Simulation summary

Task: estimate the PBE result for a neutral V_Ge center (site 1 of 3) in Si2CGe in P3m1, No. 156 (36-atom cell, from the pure elements) (remark: doubtful).
Answer: E_form -0.26 eV

Task: estimate the PBEsol result for a neutral V_Te center (site 1 of 4) in indium(III) telluride (In2Te3) in Immm, No. 71 (30-atom cell, In-rich) (remark: doubtful: it includes the strain energy of another functional's geometry).
Answer: E_form 0.80 eV

Task: estimate the PET-OMat-S (machine-learned potential) result for a neutral Te vacancy (site 2 of 3) in a sheet of Sb4S3Te3 (20-atom cell, from the pure elements).
Answer: E_form 1.31 eV

Task: estimate the r²SCAN result for a neutral Zr vacancy in ZrTiSi2 in Pmc21 (32-atom cell, from the pure elements).
Answer: E_form 3.77 eV